DFT results

Q: What does r²SCAN+D3(BJ)-ATM give for rubidium chloride (RbCl) (#160)?
A: The electron effective mass m* is 0.44 m₀.
Experiment gives RbCl (Fm-3m) an electron mass of 1 m_e (polaron mass, low magnetic field, approximate, cyclotron resonance).

Task: estimate the PBEsol result for Ba6HfSn3O14 (Amm2).
Answer: electron effective mass m* 0.45 m₀